{"formula": "TiN(111), with a full layer of O in the places of the next N, and H on one O in three, carrying the product of O-H* + CoCp(CO)2 → O-Co(CO)2* + CpH", "case": "reaction Co(CO)2* + H2 → CoH(CO)2* + H* (with that H on an atom that held the fragment), 0.93 nm² cell", "xc": "rev-vdW-DF2//r²SCAN+rVV10", "remark": "not checked against measurements; the precursor's own reaction is doubtful", "apparent activation energy relative to the separated reactants [eV]": 0.35, "energy of the adsorbed products relative to the separated reactants [eV]": 0.31}
{"formula": "amorphous SiO2 with 4.1 OH per 100 Å² of surface", "case": "reaction O-H* + SiH2I2 → O-SiH2I* + HI at a full inhibitor layer of (dimethylamino)trimethylsilane (bound by SiMe3(NMe2) + H* → SiC3H9* + C2H7N; 2.8 per nm²), 1.45 nm² cell", "xc": "rev-vdW-DF2//r²SCAN+rVV10", "remark": "not checked against measurements; one patch of a glass that a learned potential made; the slab has a lower form", "apparent activation energy relative to the separated reactants [eV]": 1.27, "Ea from the adsorbed state [eV]": 1.66, "ETS(inhibited) − ETS(uninhibited), each at its best site [eV]": 1.02, "energy of the adsorbed products relative to the separated reactants [eV]": -0.23, "ΔE_rxn (separated reactants → separated products) [eV]": 0.00}
{"formula": "amorphous HfO2 with 6.7 OH per 100 Å² of surface", "case": "reaction O-[C2H6ClSi]* + Hf(NMe2)4 → O-Hf(NMe2)3* + [C2H6ClSi]NMe2 (Hf(NMe2)4 = tetrakis(dimethylamido)hafnium) at a full inhibitor layer of dichlorodimethylsilane (bound by SiMe2Cl2 + H* → SiC2H6Cl* + HCl; 3.3 per nm²), less one molecule per cell,, 1.19 nm² cell", "xc": "ωB97M-V//r²SCAN+rVV10", "remark": "not checked against measurements; an unconfirmed saddle; one patch of a glass that a learned potential made", "apparent activation energy relative to the separated reactants [eV]": 0.71, "Ea from the adsorbed state [eV]": 1.59}
{"formula": "amorphous Al2O3 with 7.2 OH per nm²", "case": "reaction O-H* + WOCl4 → O-WOCl3* + HCl at a full inhibitor layer of aniline (bound by aniline + OH* → C6H6N* + H2O; 4.5 per nm²), 1.11 nm² cell", "xc": "r²SCAN+rVV10", "remark": "not checked against measurements; from a constrained structure, not a true saddle; its electronic state is in doubt; one patch of a glass that a learned potential made; the slab has a lower form", "apparent activation energy relative to the separated reactants [eV]": 3.51, "Ea from the adsorbed state [eV]": 4.03, "ETS(inhibited) − ETS(uninhibited), each at its best site [eV]": 4.89}
{"formula": "amorphous MoO3 slab with a surface OH density of 4.1 per nm², modeling the native oxide on molybdenum", "case": "reaction MoCl5 → MoCl4* + Cl* at a full inhibitor layer of bis(dimethylamino)dimethylsilane (bound by SiMe2(NMe2)2 + H* → SiC4H12N* + C2H7N; 2.0 per nm²), 1.46 nm² cell", "xc": "HSE06-D3(BJ)//r²SCAN+rVV10", "remark": "not checked against measurements; an unconfirmed saddle; its electronic state is in doubt; one patch of a glass that a learned potential made", "apparent activation energy relative to the separated reactants [eV]": -0.46, "ETS(inhibited) − ETS(uninhibited), each at its best site [eV]": -0.03}
{"formula": "amorphous Si2N2O functionalized with NH2 at 1.7/nm², OH at 3.4/nm² and NH at 3.4/nm²", "case": "reaction O-[C3H9Si]* + Ru(EtCp)2 → O-Ru(EtCp)* + [C3H9Si]EtCp (Ru(EtCp)2 = bis(ethylcyclopentadienyl)ruthenium) at a full inhibitor layer of (dimethylamino)trimethylsilane (bound by SiMe3(NMe2) + H* → SiC3H9* + C2H7N; 2.5 per nm²), 1.18 nm² cell", "xc": "ωB97M-V//r²SCAN+rVV10", "remark": "not checked against measurements; from a constrained structure, not a true saddle; its edge-sharing tetrahedra may be unusually reactive; one patch of a glass that a learned potential made; the slab has a lower form", "apparent activation energy relative to the separated reactants [eV]": 4.68, "Ea from the adsorbed state [eV]": 5.46}
{"formula": "Cu(111) (clean surface)", "case": "reaction HfCp(OMe)3 → Hf(OMe)3* + C5H5* (HfCp(OMe)3 = (cyclopentadienyl)trimethoxohafnium) at a full inhibitor layer of aniline (bound by aniline → C6H6N* + ½ H2; 5.4 per nm²), less one molecule per cell,, 1.48 nm² cell", "xc": "rev-vdW-DF2//r²SCAN+rVV10", "remark": "not checked against measurements; from a constrained structure, not a true saddle; the top may be a constrained point on the way into the layer", "apparent activation energy relative to the separated reactants [eV]": 1.56, "ETS(inhibited) − ETS(uninhibited), each at its best site [eV]": 1.59}
{"formula": "W(110) (clean surface)", "case": "reaction [C8H17S]* + MoCl5 → Cl* + [C8H17S]MoCl4 at a full inhibitor layer of 1-octanethiol (bound by OctSH → C8H17S* + ½ H2; 6.1 per nm²), 1.48 nm² cell", "xc": "rev-vdW-DF2//r²SCAN+rVV10", "remark": "not checked against measurements; a higher saddle may lie on the way; the top may be a constrained point on the way into the layer", "apparent activation energy relative to the separated reactants [eV]": 2.45}
{"formula": "bare Ru(0001)", "case": "reaction TiBr4 → TiBr4* (between the inhibitors) at a full inhibitor layer of butanethiol (bound by BuSH → C4H9S* + ½ H2; 5.7 per nm²), less one molecule per cell,, 1.57 nm² cell", "xc": "rev-vdW-DF2//r²SCAN+rVV10", "remark": "not checked against measurements; the inhibitors move aside, over an unknown barrier; the top may be a constrained point on the way into the layer", "apparent activation energy relative to the separated reactants [eV]": 0.48}
{"formula": "W-terminated WC(0001), bare", "case": "reaction Ru(tmm)(CO)3 → Ru(tmm)(CO)2* + CO* (Ru(tmm)(CO)3 = tricarbonyl(trimethylenemethane)ruthenium) at a full inhibitor layer of aniline (bound by aniline → C6H6N* + ½ H2; 3.4 per nm²), less one molecule per cell,, 0.88 nm² cell", "xc": "rev-vdW-DF2//r²SCAN+rVV10", "remark": "not checked against measurements; a higher saddle may lie on the way; a spectator ligand has slipped on or left its metal; the layer has a lower form", "apparent activation energy relative to the separated reactants [eV]": -1.04, "Ea from the adsorbed state [eV]": 0.56, "ETS(inhibited) − ETS(uninhibited), each at its best site [eV]": 4.44}
{"formula": "amorphous Si3N4 with 4.3 F and 4.3 NH per nm²", "case": "reaction Ru(EtCp)2 → Ru(EtCp)* + EtCp* (opening one of the surface's Si-N bonds; Ru(EtCp)2 = bis(ethylcyclopentadienyl)ruthenium), 1.16 nm² cell", "xc": "r²SCAN+rVV10", "remark": "this method missed its lab check on barriers; its edge-sharing tetrahedra may be unusually reactive; one patch of a glass that a learned potential made; the slab has a lower form", "apparent activation energy relative to the separated reactants [eV]": 2.10}
{"formula": "Co(0001) (clean surface)", "case": "reaction HfCl4 → HfCl3* + Cl* at a full inhibitor layer of butylphosphonic acid (bound by BuPO3H2 → PC4H10O3* + ½ H2; 5.4 per nm²), less one molecule per cell,, 1.47 nm² cell", "xc": "rev-vdW-DF2//r²SCAN+rVV10", "remark": "not checked against measurements; from a constrained structure, not a true saddle; the inhibitors move aside, over an unknown barrier; the top may be a constrained point on the way into the layer", "apparent activation energy relative to the separated reactants [eV]": -0.02, "ETS(inhibited) − ETS(uninhibited), each at its best site [eV]": 1.72}
{"formula": "disordered RuO2 layer on Ru(0001), with 3.8 OH per nm² (a model of ruthenium's native oxide)", "case": "reaction O-H* + Mo(NtBu)2(NMe2)2 → O-Mo(NtBu)2(NMe2)* + HNMe2 (Mo(NtBu)2(NMe2)2 = bis(tert-butylimido)bis(dimethylamido)molybdenum), 1.57 nm² cell", "xc": "RPBE//r²SCAN+rVV10", "remark": "r2SCAN+rVV10 missed its lab check on barriers; a lower path may exist; its electronic state is in doubt; one patch of a glass that a learned potential made", "apparent activation energy relative to the separated reactants [eV]": 1.12}
{"formula": "Si(100)-2×1 fully covered by H–Si–Si–NH2 dimers with the same orientation along the row", "case": "reaction Ru(tmm)(CO)3 → Ru(tmm)(CO)2* + CO (Ru(tmm)(CO)3 = tricarbonyl(trimethylenemethane)ruthenium) at a full inhibitor layer of butanethiol (bound by BuSH + NH2* → C4H9S* + NH3; 3.4 per nm²), 1.18 nm² cell", "xc": "HSE06-D3(BJ)//r²SCAN+rVV10", "remark": "not checked against measurements; a higher saddle may lie on the way", "apparent activation energy relative to the separated reactants [eV]": 1.94, "Ea from the adsorbed state [eV]": 2.41, "ETS(inhibited) − ETS(uninhibited), each at its best site [eV]": 0.74}
{"formula": "Mo(110) (clean surface)", "case": "reaction [C7H15F3NSi]* + MoCl5 → Cl* + [C7H15F3NSi]MoCl4* at a full inhibitor layer of (dimethylamino)dimethyl(3,3,3-trifluoropropyl)silane (bound by SiMe2(C2H4CF3)(NMe2) → SiC7H15NF3* + ½ H2; 2.0 per nm²), 1.54 nm² cell", "xc": "r²SCAN+rVV10", "remark": "not checked against measurements; the top may be a constrained point on the way into the layer", "apparent activation energy relative to the separated reactants [eV]": -1.66}
{"formula": "AlN(0001), with NH2 on three in four of the top Al atoms and NH3 on the rest, carrying the product of Mo(PhEt)2 → Mo(PhEt)* + PhEt", "case": "reaction Mo(PhEt)* + H2 → MoH(PhEt·H)*, 1.00 nm² cell", "xc": "rev-vdW-DF2//r²SCAN+rVV10", "remark": "not checked against measurements; a higher saddle may lie on the way; a lower path may exist; its electronic state is in doubt; the polar slab has an unscreened field; the precursor's own reaction is doubtful; the reference surface relaxed to a lower form", "apparent activation energy relative to the separated reactants [eV]": 0.71}
{"formula": "pristine NiAl(110)", "case": "reaction HfCp(NMe2)3 → C11H22HfN3* + H* (by C-H scission; HfCp(NMe2)3 = (cyclopentadienyl)tris(dimethylamido)hafnium), 0.92 nm² cell", "xc": "RPBE//r²SCAN+rVV10", "remark": "r2SCAN+rVV10 missed its lab check on barriers", "apparent activation energy relative to the separated reactants [eV]": 2.19}